Computed values

## monoclinic Ga2O3, vacancy–Ti defect pair (VGa–TiGa), charge +1, spin 1/2, on the Ga site with 4 O at a mean 1.84 Å and the Ga site with 4 O at a mean 1.84 Å, about C2 symmetry, nucleus: Ti with 6 O at 1.86 to 2.05 Å, part of the defect, 3.67 Å from the atom with the most spin
PBEsol on HSE06 geometries results
remark: the ground state is unsure; may be spin-contaminated
Voronoi spin population of the atom: 0.017 electrons

## magnesium oxide (MgO) [Fm-3m, cubic], Ti–B defect pair (TiMg–BMg), charge +2, spin 1/2, about C1 symmetry, nucleus: Ti with 6 O at 1.97 to 2.15 Å, part of the defect and with the most spin
DFT-HSE06 results
Voronoi spin population of the atom: 0.890 electrons
spin-up minus spin-down s occupation in the atom's PAW sphere: 0.006 electrons
l = 1 component of the spin population in the atom's PAW sphere: 0.007 electrons
d contribution to the site's PAW-sphere spin magnetisation: 0.862 electrons

## 3C-SiC [F-43m], P on Si's site next to a vacancy of C, 3C polytype, charge 0, spin 1/2, about Cs symmetry, nucleus: Si with 4 C at 1.88 to 1.89 Å, 3.05 Å from the atom with the most spin, mean of 2 alike
r2SCAN on HSE06 geometries results
Voronoi spin population of the atom: 0.011 electrons

## baddeleyite-type HfO₂, Tc replacing Hf, charge -1, spin 1, about C1 symmetry, nucleus: Hf with 7 O at 2.04 to 2.24 Å, 3.33 Å from the atom with the most spin
r2SCAN on HSE06 geometries results
Voronoi spin population of the atom: 0.004 electrons